Simulation summary

* Ge7SnSi2 in Imm2: r²SCAN+rVV10 (remark: doubtful: it includes the strain energy of another functional's geometry) ΔE_mix vs. Cm Ge7Si3 and Cm Ge7Sn3 21.23 meV atom⁻¹